DFT results

Task: estimate the r2SCAN with HSE06 band edges result for the AlSb(110)/YZn3 interface (remark: this method failed its lab check).
Answer: Schottky barrier to the conduction band 0.95 eV and Schottky barrier to the valence band 0.63 eV

Q: What does r2SCAN+rVV10 with HSE06 band edges give for a cubic YPt3(100) contact to hexagonal BeO(11-20) (remark: this method failed a lab check: a barrier's change between two metals on one substrate)?
A: The Schottky barrier to the conduction band is 4.84 eV and the Schottky barrier to the valence band is 4.76 eV.

Q: What does r2SCAN meta-GGA give for S in place of Si at the interface of C49-TiSi2(021) on Si(110) (1.19×10¹⁴ per cm²) (remark: another sort of site lies lower; an idealized interface; this method failed its lab check)?
A: The electron barrier height is 0.40 eV and the SBH for holes is 0.38 eV.

Q: What does r2SCAN with HSE06 band edges give for LaNi3 on AlGaN2(000-1) (remark: this method failed its lab check)?
A: The Schottky barrier to the conduction band is 2.30 eV and the Schottky barrier to the valence band is 1.88 eV.

Q: What does r2SCAN with hybrid band edges give for amorphous Si0.8Ta0.2O1.8N0.2 on 4H-SiC (remark: a learned potential made the glass; this method failed a lab check: barrier for electrons)?
A: The electron barrier height is 2.072 eV.

Task: estimate the r2SCAN+rVV10 with HSE06 band edges result for a cubic TmAu(110) contact to cubic CrN(100) (remark: this method failed a lab check: a barrier's change between two metals on one substrate; 4f levels left out).
Answer: Schottky barrier to the conduction band 0.59 eV and Schottky barrier to the valence band 1.03 eV

Q: What does r2SCAN with HSE06 band edges give for FeB4 on α-Ga2O3(0001) (remark: this method failed its lab check)?
A: The Schottky barrier to the conduction band is 0.95 eV and the Schottky barrier to the valence band is 3.68 eV.

Q: What does r2SCAN with HSE06 band edges give for the InAlAs2(110)/NiBi2 interface (remark: this method failed its lab check)?
A: The Schottky barrier to the conduction band is 0.68 eV and the Schottky barrier to the valence band is 0.68 eV.

Q: What does r2SCAN+rVV10 with HSE06 band edges give for a hexagonal Pd2Si(11-21) contact to rhombohedral GeTe(11-20) (remark: this method failed a lab check: a barrier's change between two metals on one substrate)?
A: The Schottky barrier to the conduction band is 0.75 eV.

Q: What does r2SCAN with HSE06 band edges give for the diamond(001)/Zr3Ga2 interface (remark: this method failed its lab check)?
A: The Schottky barrier to the conduction band is 3.85 eV and the Schottky barrier to the valence band is 1.44 eV.

Task: estimate the r2SCAN+rVV10 with HSE06 band edges result for a cubic Fe(100) contact to monoclinic Ba2ZnO3(001) (remark: this method failed a lab check: a barrier's change between two metals on one substrate).
Answer: Schottky barrier to the conduction band 1.15 eV and Schottky barrier to the valence band 3.32 eV

Task: estimate the r2SCAN+rVV10 with HSE06 band edges result for a hexagonal Ti2AlC(0001) contact to tetragonal ZnGa2S4(100) (remark: this method failed a lab check: a barrier's change between two metals on one substrate).
Answer: Schottky barrier to the conduction band 1.84 eV and Schottky barrier to the valence band 1.73 eV

Task: estimate the r2SCAN with HSE06 band edges result for the Ge(110)/ScRh interface (remark: this method failed its lab check).
Answer: Schottky barrier to the conduction band 0.35 eV and Schottky barrier to the valence band 0.30 eV

Task: estimate the r2SCAN+rVV10 with HSE06 band edges result for a C15 YRh2(100) contact to tetragonal Cu2ZnGeS4(001) (remark: this method failed a lab check: a barrier's change between two metals on one substrate).
Answer: Schottky barrier to the conduction band 1.05 eV and Schottky barrier to the valence band 0.61 eV

Task: estimate the r2SCAN+rVV10 with HSE06 band edges result for monolayer SnS2 on Tl(0001) (remark: this method failed a lab check: a barrier's change between two contacts, against spectra).
Answer: Schottky barrier to the conduction band 0.158 eV and Schottky barrier to the valence band 2.306 eV

Task: estimate the r2SCAN+rVV10 with HSE06 band edges result for an orthorhombic Co2Si(001) contact to rock-salt MgO(100) (remark: this method failed a lab check: a barrier's change between two metals on one substrate).
Answer: Schottky barrier to the conduction band 3.68 eV and Schottky barrier to the valence band 3.02 eV

Q: What does r2SCAN+rVV10 with HSE06 band edges give for Pt(001) in contact with LaOBr(001)?
A: The Schottky barrier to the conduction band is 2.00 eV.

Task: estimate the r2SCAN with HSE06 band edges result for CoSi on GaN(000-1) (remark: this method failed its lab check).
Answer: Schottky barrier to the conduction band -0.38 eV and Schottky barrier to the valence band 3.53 eV

Q: What does r2SCAN+rVV10 with HSE06 band edges give for a rhombohedral Ni3Se2(01-12) contact to monoclinic TiS3(001) (remark: this method failed a lab check: a barrier's change between two metals on one substrate)?
A: The Schottky barrier to the conduction band is 0.35 eV and the Schottky barrier to the valence band is 0.73 eV.

Q: What does r2SCAN with HSE06 band edges give for Ti3AlC2 on InAs(001) (remark: this method failed its lab check)?
A: The Schottky barrier to the conduction band is -0.47 eV and the Schottky barrier to the valence band is 0.72 eV.

Q: What does r2SCAN+rVV10 with HSE06 band edges give for Fm-3m HoS(100) on Fm-3m HfO2(110) (remark: this method failed a lab check: a barrier's change between two metals on one substrate; 4f levels left out)?
A: The Schottky barrier to the conduction band is 0.55 eV and the Schottky barrier to the valence band is 4.88 eV.

Task: estimate the r2SCAN with HSE06 band edges result for the GaAs(001)/TiS interface (remark: this method failed its lab check).
Answer: Schottky barrier to the conduction band 0.74 eV and Schottky barrier to the valence band 0.49 eV

Task: estimate the r2SCAN+rVV10 with HSE06 band edges result for a hexagonal Sm(0001) contact to cubic HfPdSn(110) (remark: this method failed a lab check: a barrier's change between two metals on one substrate; 4f levels left out).
Answer: Schottky barrier to the conduction band 0.19 eV and Schottky barrier to the valence band 0.39 eV

Task: estimate the r2SCAN+rVV10 with HSE06 band edges result for a tetragonal WSi2(001) contact to cubic Lu2Ti2O7(100) (remark: this method failed a lab check: a barrier's change between two metals on one substrate).
Answer: Schottky barrier to the conduction band 0.61 eV and Schottky barrier to the valence band 3.66 eV